When an O vacancy with added H near the interface of amorphous HfO2 on amorphous SiO2 (0.8 Å into the amorphous SiO2 from interface 1) is calculated with r2SCAN (remark: one site in one model; includes a wider rearrangement of the stack; not checked against measurements), the E_bind (> 0 if bound) relative to interstitial H 4.0 Å into amorphous SiO2, E_F at CBM (a-HfO2) is 0.48 eV.